First-principles data

Q: What does r²SCAN+rVV10 give for rhombohedral K₂Hf(OH)₆ [R3̄]?
A: The calculated E_gap is 5.70 eV.

Q: What does r²SCAN give for the 121Sb Mössbauer spectrum of Ti10CoSb5 [I422]?
A: The mean isomer shift δ with respect to InSb is 2.35 mm/s.

Q: What does r²SCAN give for tetragonal Ti₆RhCu [I4/mmm]?
A: The bulk modulus is 138 GPa.

Q: What does r²SCAN give for Sr2ZrSnO6 [Fm-3m]?
A: The electron DOS effective mass is 0.39 m_0, the electron effective density of states (Nc) at room temperature is 6.1e+18 per cm³, the E_CB2 − E_CB1 is 0.21 eV, the effective mass of holes is 1.9 m_0, the hole DOS effective mass is 5.7 m_0 and the effective DOS N_v (T = 300 K) is 3.4e+20 per cm³.

Q: What does r²SCAN give for tetragonal Sc₃Pd₁₂Zn [P4/mmm]?
A: The formation energy per atom is -0.73 eV per atom.

Task: estimate the r²SCAN result for hexagonal Y₃Rh₂IrSn₃ [P6̄2m].
Answer: mean Y Bader volume 15.3 Å³, mean Rh Bader volume 25.9 Å³, mean Ir Bader volume 24.1 Å³ and mean Sn Bader volume 22.7 Å³

Q: What does r²SCAN give for orthorhombic Sr₇TiN₆ [Pbcn]?
A: The electron effective mass along c is 0.46 m_0, the electron effective mass along [010] is 0.72 m_0 and the electron effective mass along a is 0.75 m_0.

Q: What does HSE06 give for cubic Fr₂NaCeBr₆ [Fm3̄m]?
A: The magnitude of the largest Ce magnetic moment within atomic spheres is 0.99 Bohr magnetons.